Calculated properties

| Formula | Functional | Equilibrium charge state at midgap [e] |
|---|---|---|
| Co_Mo–V_Se complex in free-standing monolayer 2H-MoSe2 | r2SCAN+rVV10 | 0.00 |